When Ga3PdBa4 (space group Pmm2, No. 25) is calculated with DFT (r2SCAN), the average Ba Bader charge is 1.07 e, the average Pd Bader charge is -1.36 e and the average Ga Bader charge is -0.97 e. When UAc3Ce2N6 (space group C2/m, No. 12) is calculated with DFT (r2SCAN), the average Ce Bader charge is 1.77 e, the average Ac Bader charge is 1.59 e, the average U Bader charge is 2.29 e and the average N Bader charge is -1.77 e. We ran DFT (r2SCAN) on Ag2Pt5Ni (space group I4/mmm, No. 139) and found that its average Ni Bader charge is 0.58 e, its average Pt Bader charge is -0.21 e and its average Ag Bader charge is 0.23 e. We ran DFT (r2SCAN) on ordered Ba0.5Ca0.5Pt5 (space group Pmmm, No. 47) and found that its average Ba Bader charge is 1.36 e, its average Ca Bader charge is 1.51 e and its average Pt Bader charge is -0.29 e. When BaTl4 (space group C2/m) is calculated with DFT (r2SCAN), the average Ba Bader charge is 1.24 e and the average Tl Bader charge is -0.31 e. When Be12Mn (space group I4/mmm, No. 139) is calculated with DFT (r2SCAN), the average Mn Bader charge is 0.19 e and the average Be Bader charge is 1.12 e. When Cr2FeIr8 (space group C2/m) is calculated with DFT (r2SCAN), the average Cr Bader charge is 1.04 e, the average Fe Bader charge is 0.84 e and the average Ir Bader charge is -0.37 e. We ran r2SCAN+rVV10 on PdRb2HBr6 (space group C2/m, No. 12) and found that its average Rb Bader charge is 0.86 e, its average Pd Bader charge is 0.62 e, its average H Bader charge is 0.21 e and its average Br Bader charge is -0.43 e. When GaAu4Ag2Ca (space group R-3m, No. 166) is calculated with DFT (r2SCAN), the average Ca Bader charge is 1.43 e, the average Ag Bader charge is 0.07 e, the average Au Bader charge is -0.57 e and the average Ga Bader charge is 0.71 e. When In9Ir2 (space group P2_1/c, No. 14) is calculated with DFT (r2SCAN), the average Ir Bader charge is -1.30 e and the average In Bader charge is 0.29 e. When Ga2Au2Ba5 (space group Cmce, No. 64) is calculated with DFT (r2SCAN), the average Ba Bader charge is 1.12 e, the average Au Bader charge is -1.47 e and the average Ga Bader charge is -1.33 e. When Cs2S2O3 (space group P21/c) is calculated with DFT (r2SCAN), the average Cs Bader charge is 0.88 e, the average S Bader charge is 1.26 e and the average O Bader charge is -1.43 e. We ran DFT (r2SCAN) on NiY2Sb (space group Pnma, No. 62) and found that its average Y Bader charge is 1.53 e, its average Ni Bader charge is -1.23 e and its average Sb Bader charge is -1.83 e. We ran DFT (r2SCAN) on Ga7Pt4La3 (space group C2/m, No. 12) and found that its average La Bader charge is 1.55 e, its average Pt Bader charge is -1.43 e and its average Ga Bader charge is 0.15 e. We ran r2SCAN+rVV10 on Rb2SnP2 (space group Ibam) and found that its average Rb Bader charge is 0.78 e, its average Sn Bader charge is 0.92 e and its average P Bader charge is -1.24 e. When MgCa (space group Pm-3m, No. 221) is calculated with DFT (r2SCAN), the average Ca Bader charge is 1.20 e and the average Mg Bader charge is -1.20 e.